Computed values

compound & space group & functional & result & observed \\
\hline
magnesium sulfide (MgS) & R3m, rhombohedral & GW (G0W0 from r2SCAN) & computed least direct gap 5.56 eV; quasiparticle weight at valence top 0.79; quasiparticle weight at conduction bottom 0.83 & - \\
CuAu-ordered InGaP2 & - & GW (G0W0 from r2SCAN) & computed least direct gap 1.84 eV; quasiparticle weight at valence top 0.77; quasiparticle weight at conduction bottom 0.79; computed band gap with spin-orbit coupling 1.81 eV; computed least direct gap with spin-orbit coupling 1.81 eV & Ga0.5In0.5P (alloy, F-43m): band gap 1.85 eV (direct); InGaP2 (phase not stated): band gap 1.8 eV \\
lead sulfide (PbS) & Cmcm, orthorhombic & HSE06 & computed least direct gap 1.68 eV; computed band gap with spin-orbit coupling 1.29 eV; computed least direct gap with spin-orbit coupling 1.29 eV & PbS (cubic, Fm-3m): band gap 0.41 eV (298 K); PbS (rocksalt, Fm-3m): smallest direct gap 0.41 eV (300 K, direct) \\
C28H34CoN4O12 & P-1 & HSE06 & computed least direct gap 3.61 eV & - \\
Rb2PbHg2Te4 & C2/m, monoclinic & r2SCAN+rVV10 & computed least direct gap 1.02 eV; computed band gap with spin-orbit coupling 0.64 eV & - \\
C18H18N8NiO2 & P-1 & HSE06 & computed least direct gap 4.50 eV & - \\
CaLuAl3O7 & P21 & HSE06 & computed least direct gap 5.99 eV; computed band gap with spin-orbit coupling 5.78 eV & - \\
Hg4CdSe5 & I-4m2, tetragonal & HSE06 & computed least direct gap 0.12 eV; computed band gap with spin-orbit coupling 0.00 eV & - \\